monoclinic HfO2 in P2_1/c, no. 14, fluorine-sulfur pair (F_O–S_O) by HSE06 (remark: F_O–S_O(+5) may not be converged; a level of F_O–S_O may be missing) -> net magnetic moment of the defect with charge +5 0 μ_B